DFT results

[PBEsol] grain boundary diffusion of Ru along the Σ5 (210)[001] symmetric tilt grain boundary in fcc Cu (remark: the same calculation in r2SCAN missed its lab check): E_seg relative to the most stable bulk Cu site (negative = bound) = -0.07 eV
[r2SCAN] migration of zirconium in the plane of the coincidence interface between Cu(111) and the N-terminated (111) face of TiN, periodic interface cell with 4:3 surface cells, 30° between the lattices, TiN strain -2.4% × -2.4% (remark: this method missed its lab check; an idealized interface; may depend on the cell's width): E_seg relative to the most stable bulk Cu site (negative = bound) = -2.84 eV